Relaxed structures from a DFT study of interstitial O near the interface of orthorhombic Hf0.5Zr0.5O2(100) on amorphous SiO2

They can include metastable forms and reference structures, such as a clean host or a free molecule. Learned potentials proposed many of the starting structures, and made any amorphous part.

A periodic cell (Hf25O175Si37Zr25, charge +2), relaxed in r2SCAN:
262
Lattice="11.3069 0 0 0.0483 11.343 0 0 0 25.8547" pbc="T T T"
O 9.708 7.973 0.022
O 11.179 10.21 0.049
O 6.75 1.075 0.174
O 0.452 6.824 0.2
O 4.625 7.772 0.201
O 9.329 1.894 0.297
O 4.948 4.174 0.335
O 7.132 8.781 0.271
O 2.436 10.804 0.294
Zr 9.121 4.145 0.947
Hf 1.113 5.032 1.04
Zr 2.393 1.795 1.064
Zr 4.59 5.903 1.196
Zr 11.311 8.551 1.239
Hf 5.912 2.812 1.334
Zr 6.849 10.707 1.291
Hf 10.452 0.587 1.444
Hf 8.204 7.394 1.38
Hf 3.642 9.537 1.395
O 1.963 8.438 1.742
O 8.796 10.728 1.712
O 4.26 1.609 1.794
O 6.521 6.248 1.8
O 10.934 3.752 1.859
O 7.659 3.347 2.416
O 3.035 5.604 2.426
O 0.925 1.07 2.474
O 2.016 3.372 2.49
O 5.355 10.135 2.501
O 8.841 5.635 2.573
O 9.876 7.935 2.567
O 6.494 1.053 2.744
O 4.183 7.931 2.745
O 11.03 10.228 2.698
O 0.635 6.228 2.864
O 5.231 4.099 2.951
O 7.479 8.689 2.967
O 3.02 10.766 3.003
O 9.779 1.635 3.09
Zr 7.027 5.137 3.641
Zr 2.41 7.348 3.628
Zr 4.677 0.586 3.715
Zr 0.225 2.869 3.657
Zr 9.256 9.7 3.745
Hf 7.955 1.844 4.029
Hf 3.41 4.102 3.972
Hf 10.256 6.332 4.032
Hf 5.686 8.598 4.039
Hf 1.23 10.907 4.026
O 1.256 8.816 4.446
O 3.503 2.034 4.455
O 10.321 4.273 4.509
O 5.833 6.549 4.477
O 8.084 11.125 4.521
O 0.491 1.299 5.044
O 7.277 3.584 5.043
O 2.772 5.822 5.018
O 9.563 8.11 5.069
O 5.057 10.366 5.069
O 1.668 3.577 5.231
O 8.461 5.849 5.221
O 6.159 1.321 5.319
O 3.947 8.095 5.303
O 10.733 10.394 5.279
O 4.665 4.264 5.689
O 0.215 6.551 5.669
O 6.976 8.841 5.696
O 2.485 11.107 5.7
O 9.162 2.037 5.751
Zr 2.302 1.832 6.315
Zr 9.085 4.104 6.325
Zr 4.571 6.351 6.304
Zr 0.07 8.645 6.299
Zr 6.851 10.924 6.33
Hf 10.354 0.652 6.644
Hf 8.117 7.438 6.628
Hf 3.651 9.699 6.647
Hf 5.831 2.913 6.68
Hf 1.342 5.148 6.657
O 6.422 6.246 7.11
O 1.918 8.585 7.118
O 4.133 1.751 7.188
O 10.94 3.999 7.158
O 8.68 10.845 7.174
O 0.825 1.144 7.605
O 9.899 7.963 7.645
O 7.607 3.452 7.719
O 3.115 5.686 7.653
O 5.414 10.246 7.689
O 11.027 10.236 7.84
O 1.983 3.413 7.945
O 8.771 5.706 7.853
O 4.268 7.998 7.887
O 6.522 1.178 7.98
O 0.736 6.283 8.327
O 7.511 8.566 8.34
O 9.756 1.775 8.417
O 5.213 3.982 8.414
O 3.061 10.838 8.381
Zr 6.934 5.237 8.944
Zr 2.498 7.444 8.899
Zr 9.209 9.753 8.919
Zr 4.749 0.652 9
Zr 0.172 2.905 8.979
Hf 10.207 6.437 9.204
Hf 1.214 10.842 9.165
Hf 5.694 8.719 9.323
Hf 7.926 1.943 9.377
Hf 3.412 4.04 9.385
O 1.201 8.783 9.646
O 5.687 6.623 9.692
O 10.297 4.375 9.824
O 3.521 1.981 10.003
O 8.276 11.293 9.972
O 0.621 1.232 10.119
O 9.601 8.171 10.244
O 2.722 5.836 10.257
O 5.134 10.477 10.292
O 7.288 3.717 10.418
O 8.403 5.996 10.418
O 10.708 10.4 10.376
O 1.596 3.559 10.649
O 3.886 8.217 10.557
O 6.181 1.466 10.657
O 11.315 6.566 11.021
O 7.023 8.973 10.953
O 9.162 2.225 11.147
O 4.652 4.308 11.066
O 2.245 10.849 11.134
Zr 2.17 1.558 11.549
Zr 9.026 4.299 11.518
Zr 4.444 6.42 11.475
Zr 0.142 8.688 11.464
Hf 9.996 0.431 11.687
Zr 6.731 10.974 11.729
Hf 1.222 5.286 11.882
Hf 8.237 7.582 11.861
Hf 5.884 3.053 12.151
O 6.379 6.41 12.168
O 1.838 8.239 12.296
Hf 3.359 9.528 12.335
O 10.858 4.013 12.521
O 0.266 1.498 12.618
O 8.466 11.136 12.611
O 3 5.82 12.859
O 9.896 8.207 12.893
O 3.463 0.985 12.996
O 8.772 5.83 13.017
O 10.987 10.352 12.955
O 5.17 10.396 13.136
O 6.068 1.281 13.187
O 7.436 3.832 13.237
O 4.608 7.773 13.199
O 1.875 3.285 13.306
Si 0.259 2.888 13.426
O 7.288 8.324 13.543
O 4.511 3.429 13.605
Si 6.102 7.274 13.589
Si 4.779 0.507 13.837
O 0.788 5.872 13.799
Si 10.345 9.304 14.03
Si 7.797 5.172 14.164
O 2.698 9.882 14.188
Si 3.143 3.517 14.422
Si 2.268 6.138 14.353
O 6.482 6.053 14.632
O 0.307 8.73 14.832
O 10.963 2.672 14.857
O 9.208 9.631 15.13
O 2.875 4.898 15.208
O 2.539 7.459 15.216
Si 1.876 8.943 15.199
O 4.718 0.657 15.467
O 2.841 2.359 15.518
O 8.671 4.952 15.499
O 0.295 0.264 15.962
Si 11.015 1.747 16.18
Si 4.068 1.826 16.421
O 9.5 7.345 16.406
O 9.473 1.597 16.632
O 5.066 3.114 16.569
Si 9.209 8.935 16.607
Si 9.408 5.762 16.707
O 1.781 9.566 16.713
O 10.815 5.018 17.022
Si 0.517 10.482 17.142
O 0.552 2.608 17.259
O 7.78 9.141 17.391
O 10.439 9.649 17.41
O 7.476 3.064 17.475
Si 6.003 3.6 17.79
Si 8.726 2.183 17.934
O 3.622 1.451 17.956
Si 11.133 3.807 18.062
O 6.066 5.198 18.083
O 8.64 5.569 18.103
O 0.809 11.329 18.497
O 9.802 3.121 18.725
O 8.165 0.935 18.775
Si 7.111 8.91 18.867
Si 7.315 5.812 18.95
O 5.442 2.884 19.139
O 0.824 4.329 19.206
O 5.503 9.112 19.164
O 7.304 7.372 19.281
Si 4.208 1.888 19.42
O 1.46 6.915 19.636
O 7.878 9.896 19.89
Si 8.501 0.006 20.041
Si 0.354 10.93 19.99
O 0.635 9.359 20.105
O 4.7 0.569 20.183
O 7.381 4.996 20.342
Si 1.17 5.456 20.268
O 10.12 11.211 20.252
O 3.168 8.774 20.501
O 3.282 2.639 20.592
Si 1.647 8.227 20.579
Si 4.784 8.841 20.605
O 2.554 5.08 21.049
O 1.11 0.44 21.094
O 7.936 0.761 21.33
O 5.307 7.47 21.305
O 11.318 5.591 21.403
Si 3.538 3.935 21.529
O 5.061 4.335 21.49
Si 6.651 4.59 21.704
O 5.221 9.967 21.697
Si 4.743 0.169 21.756
O 1.136 7.837 22.085
O 7.317 3.235 22.237
O 3.313 0.296 22.457
Si 1.749 0.609 22.543
Si 7.264 1.641 22.457
O 5.73 1.138 22.598
Si 0.364 6.532 22.682
O 6.694 5.812 22.78
Si 5.572 6.979 22.815
O 1.526 2.138 23.083
O 3.242 3.961 23.341
O 4.167 6.389 23.389
O 1.49 5.78 23.563
O 10.407 6.749 23.646
O 3.192 9.026 23.671
O 1.163 10.953 23.661
O 8.117 1.382 23.809
O 6.017 8.179 23.81
Si 2.978 5.588 24.063
Si 2.425 2.76 24.279
O 2.449 8.514 24.477
O 3.325 1.696 25.027
Si 7.953 1.907 25.3
Si 10.228 6.453 25.254
Si 5.72 8.697 25.301
Si 1.095 11.066 25.261
O 7.458 3.412 25.63
O 1.767 3.47 25.599
O 10.712 4.833 25.564
O 2.923 5.717 25.651
O 5.155 10.165 25.731
O 0.589 1.184 25.803
O 8.65 5.904 25.794

A periodic cell (Hf25O175Si37Zr25, charge +2), relaxed in r2SCAN:
262
Lattice="11.3069 0 0 0.0483 11.343 0 0 0 25.8547" pbc="T T T"
O 2.776 6.052 0.035
O 10.935 5.456 0.083
O 9.805 7.871 0.053
O 11.157 10.317 0.141
O 6.727 1.116 0.184
O 7.195 8.815 0.226
O 9.307 1.971 0.316
O 4.72 7.794 0.27
O 4.842 4.224 0.416
O 2.43 10.966 0.41
Zr 2.415 1.827 0.956
Zr 9.119 4.162 1.027
Hf 1.313 4.963 1.197
Hf 5.888 2.858 1.345
Zr 4.592 5.963 1.266
Zr 0.048 8.624 1.289
Zr 6.853 10.742 1.266
Hf 10.469 0.646 1.431
Hf 8.179 7.422 1.406
Hf 3.634 9.554 1.36
O 8.789 10.771 1.723
O 4.255 1.649 1.806
O 10.95 3.67 1.784
O 6.546 6.261 1.831
O 1.946 8.537 1.902
O 7.691 3.398 2.417
O 0.931 1.093 2.482
O 2.004 3.406 2.497
O 3.037 5.603 2.52
O 8.868 5.666 2.541
O 5.358 10.152 2.471
O 9.844 7.981 2.563
O 6.495 1.097 2.742
O 0.612 6.349 2.729
O 4.187 7.933 2.748
O 11.032 10.252 2.712
O 7.467 8.689 2.948
O 5.259 4.113 3
O 3.05 10.767 3.041
O 9.772 1.651 3.12
Zr 4.671 0.608 3.699
Zr 0.213 2.853 3.661
Zr 7.035 5.165 3.673
Zr 2.435 7.405 3.691
Zr 9.262 9.734 3.747
Hf 7.951 1.855 4.04
Hf 3.433 4.106 4.03
Hf 10.273 6.378 4.017
Hf 5.682 8.631 4.039
Hf 1.249 10.936 4.02
O 3.506 2.049 4.472
O 10.341 4.314 4.467
O 5.827 6.572 4.485
O 1.257 8.851 4.491
O 8.07 11.141 4.523
O 0.498 1.316 5.052
O 7.287 3.606 5.051
O 2.777 5.839 5.06
O 9.574 8.133 5.068
O 5.063 10.386 5.066
O 1.673 3.59 5.239
O 8.478 5.877 5.201
O 6.164 1.342 5.328
O 3.936 8.12 5.297
O 10.725 10.421 5.281
O 0.243 6.57 5.629
O 4.676 4.285 5.715
O 6.98 8.854 5.685
O 2.484 11.129 5.714
O 9.174 2.063 5.755
Zr 2.304 1.847 6.332
Zr 9.095 4.126 6.323
Zr 4.574 6.379 6.328
Zr 0.072 8.676 6.309
Zr 6.849 10.941 6.335
Hf 8.122 7.458 6.631
Hf 10.354 0.669 6.653
Hf 5.844 2.923 6.698
Hf 1.351 5.164 6.667
Hf 3.647 9.727 6.657
O 10.943 4.013 7.148
O 6.434 6.257 7.106
O 1.921 8.605 7.133
O 4.138 1.768 7.2
O 8.681 10.859 7.176
O 0.826 1.157 7.61
O 9.902 7.976 7.646
O 7.622 3.468 7.72
O 3.125 5.697 7.673
O 5.414 10.261 7.689
O 8.779 5.721 7.846
O 11.027 10.251 7.846
O 4.273 8.011 7.879
O 6.53 1.193 7.979
O 1.984 3.429 7.951
O 0.735 6.3 8.319
O 7.512 8.58 8.333
O 9.762 1.785 8.423
O 5.223 3.989 8.425
O 3.062 10.852 8.389
Zr 2.501 7.46 8.911
Zr 9.211 9.763 8.926
Zr 4.756 0.671 9.008
Zr 0.178 2.912 8.986
Zr 6.94 5.25 8.951
Hf 10.21 6.448 9.212
Hf 1.217 10.845 9.178
Hf 5.695 8.729 9.327
Hf 7.934 1.954 9.382
Hf 3.416 4.053 9.397
O 5.686 6.633 9.686
O 1.19 8.785 9.652
O 10.302 4.382 9.826
O 3.525 1.993 10.014
O 8.275 11.301 9.973
O 0.632 1.242 10.116
O 9.603 8.181 10.247
O 2.714 5.847 10.263
O 5.138 10.488 10.287
O 7.295 3.726 10.417
O 8.406 6.003 10.415
O 10.708 10.408 10.387
O 3.887 8.23 10.55
O 6.182 1.478 10.642
O 1.6 3.565 10.657
O 7.026 8.977 10.944
O 11.31 6.567 11.031
O 4.659 4.326 11.063
O 2.23 10.846 11.137
O 9.16 2.225 11.154
Zr 9.029 4.303 11.525
Zr 4.435 6.434 11.48
Zr 0.141 8.693 11.484
Zr 2.17 1.56 11.558
Hf 9.991 0.427 11.704
Zr 6.734 10.978 11.72
Hf 1.215 5.283 11.895
Hf 8.235 7.586 11.867
Hf 5.884 3.06 12.146
O 6.373 6.419 12.163
O 1.844 8.236 12.29
Hf 3.352 9.543 12.359
O 10.853 4.002 12.537
O 0.268 1.49 12.609
O 8.46 11.129 12.617
O 3.001 5.808 12.863
O 9.891 8.206 12.903
O 3.464 0.938 12.986
O 8.765 5.831 13.011
O 10.974 10.347 12.976
O 5.191 10.382 13.128
O 6.071 1.279 13.158
O 7.432 3.835 13.233
O 4.603 7.776 13.2
O 1.865 3.262 13.321
Si 0.247 2.867 13.441
O 7.284 8.325 13.542
O 4.495 3.403 13.581
Si 6.097 7.276 13.589
Si 4.796 0.495 13.824
O 0.792 5.857 13.81
Si 10.339 9.292 14.057
Si 7.795 5.173 14.166
O 2.698 9.864 14.207
Si 3.143 3.488 14.431
Si 2.275 6.114 14.364
O 6.475 6.051 14.625
O 0.315 8.705 14.825
O 10.926 2.602 14.853
O 2.879 4.871 15.211
O 2.551 7.436 15.216
Si 1.877 8.915 15.215
O 9.206 9.609 15.162
O 4.761 0.644 15.443
O 2.859 2.317 15.51
O 8.677 4.955 15.489
O 0.322 0.209 15.971
Si 11.009 1.678 16.184
Si 4.103 1.801 16.408
O 9.528 7.328 16.4
O 5.065 3.118 16.548
Si 9.207 8.907 16.645
O 9.479 1.479 16.653
Si 9.427 5.746 16.705
O 1.786 9.512 16.732
O 10.821 4.973 16.997
O 0.543 2.562 17.239
Si 0.536 10.443 17.172
O 7.511 3.051 17.349
O 7.779 9.075 17.446
O 10.447 9.622 17.431
Si 6.046 3.562 17.758
O 3.687 1.369 17.918
Si 8.703 2.141 17.905
Si 11.124 3.761 18.046
O 6.107 5.148 18.111
O 8.665 5.576 18.101
O 0.859 11.283 18.52
O 9.781 3.08 18.688
O 8.06 0.956 18.781
Si 7.072 8.858 18.922
Si 7.353 5.771 18.981
O 5.56 2.757 19.075
O 0.804 4.262 19.196
O 5.458 9.012 19.228
Si 4.272 1.832 19.38
O 7.303 7.326 19.351
O 1.301 6.859 19.635
O 7.799 9.905 19.915
Si 8.447 0.008 20.024
Si 0.319 10.913 19.999
O 0.561 9.338 20.14
O 10.072 11.206 20.114
O 4.738 0.529 20.192
Si 1.181 5.37 20.268
O 3.313 2.646 20.424
O 7.495 4.934 20.351
O 3.073 8.666 20.477
Si 1.538 8.162 20.576
Si 4.681 8.751 20.649
O 2.607 5.072 20.958
O 0.991 0.428 21.151
O 5.087 4.386 21.271
O 7.987 0.748 21.363
O 5.174 7.391 21.39
Si 3.577 3.894 21.452
O 0.075 5.4 21.472
Si 6.637 4.554 21.654
O 5.05 9.899 21.74
Si 4.684 0.131 21.765
O 1.011 7.765 22.073
O 7.223 3.18 22.24
O 3.252 0.401 22.418
Si 7.237 1.593 22.468
Si 1.677 0.641 22.577
O 5.745 0.995 22.634
Si 0.381 6.41 22.695
O 6.697 5.758 22.755
Si 5.531 6.873 22.873
O 3.373 3.618 23.049
O 1.368 2.114 23.197
O 1.558 5.797 23.638
O 4.24 6.182 23.592
O 10.319 6.572 23.568
O 1.19 10.919 23.699
O 8.107 1.41 23.835
O 6.028 8.113 23.818
O 2.875 8.161 24.124
Si 2.486 2.839 24.156
Si 2.839 6.49 24.326
O 3.311 1.739 24.998
Si 9.946 6.455 25.119
O 2.135 8.754 25.187
Si 7.926 1.957 25.31
Si 5.756 8.705 25.276
Si 1.105 11.1 25.283
O 0.955 7.974 25.366
O 1.862 3.583 25.545
O 7.421 3.452 25.677
O 8.522 5.832 25.675
O 5.17 10.169 25.697
O 0.573 1.242 25.788

A periodic cell (Hf25O175Si37Zr25, charge +1, net moment 1 μB), relaxed in r2SCAN:
262
Lattice="11.3069 0 0 0.0483 11.343 0 0 0 25.8547" pbc="T T T"
O 2.843 5.996 0.031
O 9.698 8.011 0.004
O 11.23 10.271 0.096
O 6.726 1.103 0.172
O 0.407 6.836 0.222
O 4.702 7.761 0.196
O 9.3 1.922 0.312
O 7.16 8.824 0.267
O 4.866 4.193 0.411
O 2.465 11.037 0.481
Zr 2.415 1.887 0.977
Zr 9.099 4.156 0.963
Hf 1.074 5.008 0.992
Zr 11.308 8.591 1.234
Zr 4.609 5.933 1.272
Zr 6.858 10.741 1.282
Hf 10.479 0.632 1.443
Hf 5.895 2.837 1.361
Hf 8.215 7.428 1.389
Hf 3.633 9.542 1.363
O 8.805 10.754 1.716
O 4.254 1.64 1.815
O 6.55 6.265 1.83
O 1.929 8.492 1.838
O 10.908 3.729 1.852
O 7.672 3.369 2.434
O 0.947 1.116 2.49
O 2.005 3.454 2.472
O 5.359 10.153 2.475
O 3.142 5.636 2.586
O 8.862 5.657 2.584
O 9.89 7.961 2.565
O 6.502 1.073 2.748
O 4.191 7.965 2.735
O 11.037 10.262 2.712
O 0.664 6.223 2.885
O 5.27 4.086 3.009
O 7.488 8.709 2.976
O 9.786 1.647 3.113
O 3.047 10.739 3.065
Zr 0.251 2.885 3.649
Zr 4.663 0.601 3.698
Zr 7.046 5.157 3.662
Zr 2.427 7.371 3.654
Zr 9.269 9.73 3.745
Hf 7.963 1.861 4.032
Hf 3.418 4.127 4.009
Hf 10.286 6.345 4.03
Hf 5.69 8.626 4.032
Hf 1.245 10.932 4.018
O 3.493 2.042 4.465
O 10.328 4.287 4.516
O 5.835 6.572 4.487
O 1.251 8.834 4.484
O 8.087 11.142 4.529
O 0.502 1.322 5.056
O 7.293 3.603 5.065
O 2.763 5.85 5.095
O 9.575 8.13 5.069
O 5.072 10.384 5.069
O 1.677 3.597 5.244
O 8.472 5.87 5.231
O 6.164 1.343 5.326
O 3.951 8.118 5.302
O 10.732 10.42 5.287
O 4.676 4.289 5.717
O 0.206 6.562 5.699
O 6.982 8.856 5.703
O 2.482 11.124 5.725
O 9.165 2.052 5.769
Zr 2.309 1.847 6.319
Zr 9.103 4.123 6.325
Zr 4.579 6.377 6.317
Zr 0.081 8.667 6.297
Zr 6.859 10.944 6.325
Hf 10.366 0.671 6.642
Hf 8.131 7.457 6.625
Hf 3.657 9.721 6.646
Hf 5.85 2.93 6.684
Hf 1.359 5.169 6.674
O 6.436 6.264 7.12
O 1.93 8.598 7.136
O 4.145 1.769 7.196
O 10.953 4.01 7.171
O 8.688 10.861 7.183
O 0.832 1.162 7.615
O 7.623 3.471 7.734
O 3.139 5.696 7.695
O 9.905 7.984 7.655
O 5.42 10.266 7.688
O 11.038 10.253 7.846
O 8.785 5.724 7.861
O 4.28 8.017 7.89
O 6.538 1.195 7.981
O 1.996 3.428 7.955
O 0.75 6.298 8.348
O 7.522 8.585 8.348
O 9.769 1.787 8.434
O 5.232 3.992 8.429
O 3.071 10.853 8.393
Zr 6.946 5.257 8.946
Zr 2.51 7.466 8.909
Zr 9.222 9.769 8.917
Zr 4.76 0.675 8.995
Zr 0.184 2.92 8.981
Hf 10.216 6.457 9.21
Hf 1.224 10.856 9.167
Hf 5.705 8.738 9.322
Hf 7.938 1.964 9.376
Hf 3.424 4.07 9.384
O 5.694 6.642 9.698
O 1.204 8.797 9.658
O 10.309 4.391 9.836
O 3.535 2.002 10.009
O 8.286 11.309 9.983
O 0.642 1.248 10.119
O 2.726 5.858 10.275
O 9.611 8.191 10.255
O 5.151 10.497 10.286
O 7.302 3.736 10.427
O 8.413 6.014 10.424
O 10.718 10.417 10.385
O 6.19 1.489 10.644
O 3.896 8.241 10.564
O 1.606 3.577 10.656
O 11.318 6.581 11.038
O 7.029 8.984 10.961
O 4.666 4.333 11.067
O 2.25 10.859 11.139
O 9.167 2.237 11.16
Zr 2.183 1.573 11.546
Zr 9.04 4.315 11.523
Zr 4.452 6.442 11.481
Zr 0.15 8.705 11.477
Hf 9.997 0.44 11.695
Zr 6.748 10.992 11.713
Hf 1.229 5.297 11.887
Hf 8.247 7.597 11.868
Hf 5.9 3.074 12.137
O 6.389 6.422 12.174
O 1.85 8.254 12.303
Hf 3.366 9.55 12.342
O 10.866 4.019 12.537
O 0.278 1.503 12.61
O 8.473 11.138 12.621
O 3.011 5.824 12.865
O 9.904 8.218 12.908
O 3.476 0.974 12.988
O 8.781 5.842 13.021
O 10.989 10.364 12.974
O 5.194 10.402 13.125
O 6.086 1.294 13.16
O 7.445 3.844 13.243
O 4.619 7.783 13.208
O 1.882 3.284 13.31
Si 0.266 2.884 13.43
O 4.517 3.427 13.589
Si 6.112 7.282 13.595
O 7.3 8.329 13.556
Si 4.805 0.516 13.817
O 0.8 5.875 13.808
Si 10.355 9.309 14.05
Si 7.808 5.184 14.169
O 2.717 9.883 14.202
Si 3.156 3.513 14.419
Si 2.282 6.133 14.359
O 6.489 6.06 14.637
O 0.327 8.73 14.835
O 10.963 2.633 14.854
O 2.887 4.891 15.21
O 2.559 7.453 15.218
Si 1.895 8.936 15.206
O 9.223 9.624 15.161
O 4.77 0.672 15.441
O 2.863 2.344 15.503
O 8.687 4.972 15.5
O 0.341 0.23 15.97
Si 11.027 1.699 16.174
Si 4.108 1.832 16.396
O 9.539 7.342 16.421
O 5.066 3.152 16.545
O 9.487 1.504 16.617
Si 9.232 8.927 16.641
Si 9.435 5.758 16.717
O 1.811 9.535 16.728
O 10.828 4.981 17.014
Si 0.559 10.462 17.168
O 0.546 2.569 17.252
O 7.509 3.061 17.332
O 7.807 9.116 17.442
O 10.472 9.64 17.427
Si 6.053 3.59 17.75
O 3.69 1.407 17.91
Si 8.701 2.143 17.873
Si 11.115 3.761 18.057
O 6.125 5.173 18.113
O 8.68 5.581 18.119
O 0.874 11.299 18.522
O 8.071 0.939 18.731
O 9.767 3.074 18.68
Si 7.09 8.891 18.907
Si 7.365 5.797 18.991
O 5.569 2.79 19.071
O 0.772 4.242 19.233
O 5.471 9.042 19.176
O 7.325 7.36 19.332
Si 4.279 1.867 19.369
O 1.276 6.841 19.595
O 7.788 9.936 19.925
Si 8.453 0.035 20.008
Si 0.325 10.911 19.994
O 0.571 9.333 20.108
O 10.076 11.201 20.104
O 4.752 0.555 20.162
Si 1.149 5.374 20.281
O 3.324 2.672 20.424
O 7.487 4.987 20.378
O 3.088 8.64 20.396
Si 1.549 8.148 20.521
Si 4.689 8.77 20.591
O 2.58 5.084 20.962
O 0.989 0.41 21.16
O 8.004 0.836 21.313
O 5.071 4.44 21.256
O 5.231 7.434 21.341
Si 3.571 3.924 21.455
O 0.049 5.43 21.489
Si 4.69 0.152 21.733
Si 6.614 4.598 21.672
O 5.017 9.915 21.695
O 1.069 7.753 22.026
O 7.185 3.218 22.256
O 3.266 0.437 22.384
Si 7.242 1.626 22.455
Si 1.692 0.662 22.575
O 5.765 0.991 22.603
Si 0.387 6.443 22.706
O 6.656 5.796 22.782
Si 5.547 6.969 22.851
O 3.389 3.66 23.055
O 1.386 2.145 23.159
O 4.192 6.389 23.544
O 1.582 5.812 23.629
O 10.42 6.705 23.653
O 1.251 10.949 23.715
O 8.107 1.415 23.814
O 6.041 8.207 23.791
Si 2.492 2.853 24.148
O 2.339 8.154 24.234
Si 2.833 6.486 24.371
O 3.305 1.75 24.987
O 2.379 9.001 25.231
Si 7.929 1.939 25.302
Si 10.205 6.471 25.261
Si 5.757 8.718 25.287
Si 1.174 11.109 25.309
O 1.859 3.598 25.514
O 7.427 3.442 25.649
O 10.691 4.837 25.572
O 5.154 10.173 25.706
O 0.583 1.239 25.803
O 8.642 5.93 25.809
